{"formula": "NbWS4", "sg": "#8", "case": "two-dimensional structure, layer count 1", "xc": "PBE+D3(BJ)", "cleavage energy E_cl [J/m2]": 0.61}
{"formula": "cubic SrTiO3", "case": "V_Sr^0, 40-atom supercell", "measured": "undoped SrTiO3 (Pm-3m): band gap = 3.2 eV (298 K)", "xc": "WC", "theoretical largest gap near E_F [eV]": 2.012, "theoretical energy gap between occupied and unoccupied states [eV]": 0.000}
{"formula": "Co2Ni2Si7Ge", "sg": "Fmm2", "case": "neutral B interstitial, 24-atom cell", "xc": "DFT-PBEsol", "density of states within about 0.4 eV of the Fermi energy [states/eV per atom]": 0.247}
{"formula": "Si3Ge", "sg": "Imm2", "xc": "DFT (LDA)", "theoretical largest gap near E_F [eV]": 0.282, "theoretical energy gap between occupied and unoccupied states [eV]": 0.282}